{"formula": "TiN", "sg": "Fm-3m, no. 225", "case": "Ni_Ti at the (111) CTB with a cation twin plane", "xc": "r²SCAN", "Bader charge of Ni (far from the fault) [e]": 1.08, "relaxation volume (far from the fault) [Å³]": -0.7}
{"formula": "lone Ta atom adsorbed on Mo(110) with both in-plane lattice constants expanded by 3%", "xc": "GGA-PBEsol", "remark": "not checked against measurements", "hopping diffusion barrier in the easiest direction [eV]": 0.583}
{"formula": "Nb substituting for Mo next to F substituting for S in free-standing single-layer 2H-MoS2", "xc": "HSE", "most stable charge with Fermi level in mid gap [e]": 0.00, "highest stable charge [e]": 0.00, "lowest stable charge [e]": -1}
{"formula": "N at the Σ17 (410)[001] symmetric tilt grain boundary in fcc Cu", "case": "interstitial, 3.79 solute atoms per nm²", "xc": "LAK + Landauer transport", "remark": "the same calculation in r2SCAN missed its lab check on pure metals' clean boundaries; may not be converged", "specific resistance added to the clean boundary's [fΩ m²]": 0.537, "specific resistance [fΩ m²]": 0.670, "mean electron reflection probability [%]": 43.2, "Landauer conductance per area [×10¹⁵ S/m²]": 0.6442}
{"formula": "a-InGaZnO (In:Ga:Zn = 3:2:1)", "case": "H atom (of a hydroxyl; nearest O at 0.984 and 1.80 Å; its O has Ga at 1.99 Å (which has 5 O), Ga at 2.04 Å (6 O)) at interstitial H (charge -1; as a hydroxyl; nearest metals Zn at 2.4 Å, Ga at 2.4 Å, Ga at 2.5 Å, Ga at 2.7 Å and In at 2.9 Å)", "xc": "r²SCAN", "remark": "such values missed their lab check, which had only other elements; a learned potential made the glass; metals trap two of the electrons, and in HSE06 such forms are almost never as stable as charge +1; includes a lasting rearrangement of the glass", "quadrupole coupling C_Q of ²H [MHz]": 0.228, "field-gradient asymmetry η": 0.01}
{"formula": "GeSe2 in non-crystalline form", "case": "reaction Ge-Se + HBr → Ge-Br + H-Se of one molecule with one Ge-Se bond, 3-bond average, typical sites", "xc": "PBE0-D3(BJ) on r2SCAN+rVV10 geometries", "remark": "the same calculation in r2SCAN+rVV10 missed its lab check on reaction energies; a learned potential made the glass; at some sites the attacked bond doesn't fully break", "reaction energy (from the free gas and the empty glass, negative if favourable) [eV]": 0.25}
{"formula": "melt-quenched amorphous InGaZnO4 (quench rate 3 K/ps)", "case": "O atom (bonded to 3 In at 2.08 to 2.13 Å), melt-quench model no. 6, without defects", "xc": "r2SCAN with semicore states", "remark": "such values missed their lab check; a learned potential made the glass", "quadrupole coupling C_Q of ¹⁷O [MHz]": 4.53}
{"formula": "monoclinic HfO2", "case": "niobium–aluminum complex (Nb_Hf–Al_Hf), charge 0, atom: Nb with 7 O at 1.93 to 2.31 Å, part of the defect", "xc": "PBEsol ΔSCF on r2SCAN geometries", "remark": "such values missed their lab check, which had only other elements", "core-level Nb 3d binding-energy shift (relative to Nb on Hf's site at charge +1) [eV]": -0.43}
{"formula": "a-SiO2 with 4.1 surface OH sites per nm²", "case": "band of the bend of OH bonded to Si (mixed with the motion of the slab's own bonds; the 3rd highest in wavenumber of 3 such; one mode per cell) at the reacting site before the step O-H* + Si(nPr)(OMe)3 → O-Si(nPr)(OMe)2* + MeOH, 1.5 nm² surface cell", "xc": "r2SCAN+rVV10", "remark": "one small patch, and a learned potential made the glass; less sure, as it couples to atoms that were held", "share of the named motion in the band [%]": 70}
{"formula": "AlN", "case": "hydrogen–magnesium complex (H_i–Mg_Al), charge +1, spin 1/2, about Cs symmetry, nucleus: N with 4 Al at 1.88 to 1.90 Å, 2.93 Å from the atom with the most spin", "xc": "HSE", "net p spin on the atom (in its PAW sphere) [electrons]": 0.047}
{"formula": "Zn4SeS3", "sg": "P-43m, no. 215", "case": "substitutional germanium on the sulfur site (Ge_S), ordered alloy", "xc": "HSE", "remark": "a further charge may be stable", "highest stable charge [e]": 4, "lowest stable charge [e]": -2}
{"formula": "O vacancy with 2 N in place of 2 O beside it near the interface of orthorhombic HfO2(100) on amorphous SiO2", "case": "0.7 Å from interface 1, on the orthorhombic HfO2 side", "xc": "HSE", "remark": "one site in one model; a metastable level; includes a wider rearrangement of the stack; this method missed its lab check", "transition level above valence band of orthorhombic HfO2 (+1/0) [eV]": 2.10}